Simulation summary

crystal  case  method  remark  max. Hirshfeld spin per atom (N, q = +3) [Bohr magnetons]
near-interfacial V_O with a neighboring 2 O → 2 N substitution in the a-SiO₂/a-InGaZnO₄ stack (model 2)  a-InGaZnO₄ side of interface 2, d = 0.5 Å  HSE06  one site in one model; involves a charge at which two N have bonded as N2 or its anion; the defect moves or rebonds away from this site  0.45